Compound, Case, Functional, Remark, Shortest bond length Ni-Si [Å], Longest bond length Ni-Si [Å], Bond length Ni-Br (to the adsorbate) [Å]
"bare (010) surface of NiSi (space group Pnma, b < a and b < c)", "surface Ni atom (bonded to 4 Si, and to Br of the adsorbate; 0.2 Å above the adsorbate-free surface's top heavy atom) beside intact adsorbed SiBr4, at a coverage of 0.89/nm²", r2SCAN+rVV10, "the thin slab distorts; the surface is metastable, as it has a lower form; at best metastable, as a reacted form is lower", 2.24, 2.36, 2.57